DFT results

rVV10 run on Mn₂GeBr₆ [C2/m, #12], nanosheet, 1 layer finished: electron effective mass = 1.58 m_e
r2SCAN+D4 run on As₂Te₂S [C2/m, #12] (remark: doubtful: the gap is so narrow that the bands may be inverted) finished: electron effective mass = 0.21 m_e
HSE06 run on AuAg₃Cs₆I₂ [C2, #5] (remark: doubtful) finished: electron effective mass = 0.72 m_e
HISS run on Zr6N6TeS2 [P-31m] finished: electron effective mass = 0.39 m_e